formula	space group	system	theory	remark	result
PtIn2 intermetallic	Fm-3m, cubic	shear strain of +3% between the [110] and [001] directions	r²SCAN	-	lowest optical-branch frequency at the BZ center (negative for an imaginary mode) 132.4 1/cm
lanthanum yttrium vanadium oxide (LaYV2O8)	I-4m2, tetragonal	at 6 gigapascals	PBEsol	without LO-TO splitting	highest-frequency Γ mode without LO–TO splitting 927 1/cm
lithium strontium rhodium fluoride (LiSrRhF6)	P312, trigonal	-	HISS	doubtful	average electron effective mass 6.05 m_0
potassium zinc cadmium arsenide (KZn2Cd2As3)	R-3m, rhombohedral	-	PBEsol	-	electronic DOS in a window of about ±0.2 eV centered on the Fermi energy 0.134 states/eV per atom; shear modulus (VRH average) 16.21 GPa; VRH Young's modulus 42.89 GPa; elastic constant C11 72.27 GPa; elastic constant C12 45.00 GPa; elastic constant C13 20.61 GPa
CaMgAu2Sn intermetallic	F222, orthorhombic	-	SG4	-	electronic DOS in a window of about ±0.4 eV centered on the Fermi energy 0.502 states/eV per atom
scandium gold carbide (Sc2Au2C)	R-3m, rhombohedral	-	PBEsol	-	elastic constant C33 228.8 GPa; elastic constant C44 55.65 GPa; orientationally averaged unscreened plasma frequency 3.257 eV; intraband plasma energy for polarisation parallel to the basal plane 3.495 eV; c-axis Drude plasma frequency 2.720 eV; mean ρ_0 × λ over crystal directions 25.71 10⁻¹⁶ Ω m²
MgCdCu2O4	R3m	-	HSE06	doubtful: the run may have ended in a false, metastable or unconverged electronic or spin state	electronic DOS in a window of about ±0.2 eV centered on the Fermi energy 0.130 states/eV per atom; spin polarisation in the vicinity of the Fermi level -100 %
GdSnN	P4/nmm	at 2 GPa	HSE06	-	calculated E_gap 0.00 eV
AlHf4N4	I4/m	-	PET-OMat-S (machine-learned potential)	-	elastic constant C44 83.94 GPa; Poisson's ratio ν_H in the Hill approximation 0.328; isotropic aggregate V_P 4.821 km s⁻¹; speed of sound (shear waves, polycrystal) 2.439 km s⁻¹; elastic-constant Debye temperature T_D 350.7 K
cesium potassium selenide (CsKSe)	F-43m, cubic	lattice parameters set to CsKS values	r²SCAN	-	calculated lowest direct bandgap 2.949 eV
ZnGeO3 ilmenite	-	-	HSE06	-	calculated E_gap 4.44 eV
In4Ga2N3As3	P3m1, trigonal	-	PET-OMAD-S (machine-learned potential)	-	E_form 0.03 eV/atom
TiTaAgAl5 intermetallic	P4/mmm, tetragonal	-	PBEsol	-	volume per atom 16.0 A^3/atom
lanthanum silver molybdenum oxide (LaAgMo2O8)	I-4, tetragonal	-	PBEsol	-	calculated lowest direct bandgap 2.423 eV
Ba4SeSH4	Cmmm, orthorhombic	-	r²SCAN	doubtful	hole conductivity effective mass (directional harmonic mean) 2.094 m_0
CdZrZnSn intermetallic	Pmmm, orthorhombic	-	HSE06	-	calculated E_gap 0.00 eV